Computed values

Crystal & Space group & System & Theory & Remark & Result \\
\hline
trigonal GaCoY & P31m & Hg_Ga, 1 out of 9 & LDA & doubtful: the cells may differ in a second way, such as a distortion that only some of them made, so their differences needn't come from the stated change & density of electronic states g(E) within roughly 0.4 eV on either side of the Fermi level 0.852 states/eV per atom \\
rhombohedral Ca4N2ClI & R-3m & O_N, 1 out of 8 & r2SCAN & - & lattice constant a 3.725 Å; c 41.22 Å; average nearest-neighbor distance at the 6-coordinate dopant site 2.507 Å; change in average atomic volume -0.969 % \\
Pb2SnSeTe2 & P3m1 & (11-20) surface, 11.1 Å film & optB86b-vdW & - & conduction band minimum below the vacuum level 4.1 eV \\
orthorhombic Ga3Pt4CaSr2 & C222 & Co_Pt (site 3 of 3), 1 out of 12 & r2SCAN & - & substitution energy 2.9 eV \\
cubic SnIrHf(110) surface & F-43m & d_slab = 11.1 Å & mBEEF & - & density of electronic states g(E) within roughly 0.2 eV on either side of the Fermi level 0.873 states/eV per atom \\
monoclinic ZrRb2Cl2I4 & C2/m & Hf_Zr, 1 out of 4 & PBEsol & - & substitution energy 0.0 eV \\
γ′-AlNi3(311) surface & - & d_slab = 5.3 Å & LDA & - & workfunction 4.7 eV \\
In7As3Sb4 & Cm & - & CAM-B3LYP & - & calculated maximum bandgap in the neighbourhood of the Fermi energy 1.706 eV; calculated occupied-unoccupied gap 1.706 eV \\